When AlHfC₂ in P4/mmm is calculated with r2SCAN+SOC, the E_f is -0.18 eV per atom.
When the neutral Va_Al defect in AlTi₄C₂S in P-6m2 (32-atom cell) is calculated with OFR2, the D(E) averaged from about 0.4 eV below to about 0.4 eV above E_F is 0.444 states/eV per atom.
We ran DFT-PBEsol on a (101) film of Sc₂Sb (about 7 Å thick) and found that its D(E) averaged from about 0.2 eV below to about 0.2 eV above E_F is 1.308 states/eV per atom.
We ran DFT-HSE06 on the neutral Va_Ta defect (site 2 of 3) in Mo₆Ta₅Zr in C2/m (24-atom cell) and found that its D(E) averaged from about 0.4 eV below to about 0.4 eV above E_F is 0.783 states/eV per atom.
We ran DFT (LDA) on a neutral In-on-Co antisite in Co4InSe8 in F-43m (26-atom cell, from the pure elements) (remark: doubtful: it includes the strain energy of another functional's geometry) and found that its defect formation energy is -0.24 eV.
We ran MACE-MPA-0 (machine-learned potential) on the neutral Ga_Co defect (next to 3 Ga and 6 Zr) in Ga₄Co₂Zr₃ in P-6 (27-atom cell, from the pure elements) and found that its defect formation energy is 0.11 eV.
When the neutral Al_Ni defect (site 1 of 4) in Al₆CuNi₄Pt in P4mm (24-atom cell, from the pure elements) is calculated with MACE-MPA-0 (machine-learned potential), the defect formation energy is 2.17 eV.
We ran PET-OMat-S (machine-learned potential) on In₂CuPd₃ in P4/mmm and found that its second-order elastic constant C44 is 46.77 GPa and its Voigt-Reuss-Hill Poisson ratio ν_VRH is 0.421.
When In₃Cu₈Ag in P3m1 is calculated with DFT-r2SCAN, the unit-cell edge length a is 5.004 angstrom and the c-axis length is 7.916 angstrom.
We ran TASK on a (100) film of IrCu (about 11 Å thick ({111} on the underlying cubic axes), with Pt for the outermost Cu) and found that its workfunction is 5.32 eV.
When a (11-20)-oriented surface of AuNi₂PtSc₄ in R-3m (11.4 Å film) is calculated with DFT-r2SCAN, the D(E) averaged from about 0.2 eV below to about 0.2 eV above E_F is 0.685 states/eV per atom.
When Au6Ag2Zn3 in C2/m is calculated with SG4 (remark: doubtful: it includes the strain energy of another functional's geometry), the E_f is -0.14 eV per atom.
We ran DFT-r2SCAN on the neutral Ga_Ge defect (site 3 of 3) in GaCu₃La₂Ge₄ in P-4m2 (30-atom cell, from the pure elements) and found that its defect formation energy is 0.00 eV.
We ran DFT-r2SCAN on the Nb_Mo defect in ZnPd₆Mo in P4/mmm (1 in 4) and found that its substitution energy E_sub is -1.87 eV.
We ran DFT-r2SCAN on the neutral Zn_Ca defect in ZnCaSi in P6₃/mmc (24-atom cell, from the pure elements) and found that its defect formation energy is 2.92 eV.
When the Cu_Ru defect (next to 1 In, 7 Nb and 6 Ru) in InRu₄Nb₃ in R-3m (1 in 16) is calculated with DFT-PBEsol, the D(E) averaged from about 0.4 eV below to about 0.4 eV above E_F is 0.786 states/eV per atom.
We ran DFT-r2SCAN on the Al_Ga defect (next to 1 Ga, 1 S and 2 Te) in a sheet of Ga₃TeSeS (8.33% Al) (remark: doubtful) and found that its electron affinity is 3.59 eV.
We ran MACE-MPA-0 (machine-learned potential) on a neutral Li interstitial in MgCdHg2Se4 in P3m1 (32-atom cell, from the pure elements) and found that its defect formation energy is -0.89 eV.
When a (11-20)-oriented surface of ZrHf₂N₂ in R3m (8.0 Å film) is calculated with HSE12s, the calculated bandgap is 0.00 eV.
When Mo₂W₃NbC₃ in P3m1 is calculated with DFT-r2SCAN, the unit-cell edge length a is 3.071 angstrom and the c-axis length is 14.03 angstrom.
We ran DFT-HSE06 on a (010)-oriented surface of BiLuO₄ in P2/c (10.8 Å film) (remark: doubtful: the cells may differ in a second way, such as a distortion that only some of them made, so their differences needn't come from the stated change) and found that its surface energy is 0.97 J/m2.
We ran DFT-PBEsol on the (010) surface of Rb2TiBr4I2 in C2/m (7.5 Å film) and found that its calculated bandgap is 1.30 eV.
We ran N12 on the neutral Ag_Al defect in Al₃AgLa₃Ge₂ in P31m (27-atom cell, from the pure elements) (remark: doubtful: it includes the strain energy of another functional's geometry) and found that its defect formation energy is 0.22 eV.
When Ca2Ag4ZnGa3 in C222 is calculated with DFT-HSE06, the D(E) averaged from about 0.4 eV below to about 0.4 eV above E_F is 0.389 states/eV per atom.